LDA gives Si2H2Cl4 (space group P21/c, #14) a hole mass (harmonic mean over directions) of 1.832 m_e.

PBEsol predicts that GaB2 (space group P6/mmm, #191) has a bulk modulus of 164 GPa.

r2SCAN gives TaAgCu (space group P4/nmm, #129) a volume of 15.7 Å³ per atom.

HSE06 gives Cs2CrOBr5 (space group I4mm, #107) (remark: doubtful: it includes the strain energy of another functional's geometry) an energy of formation of -1.35 eV per atom.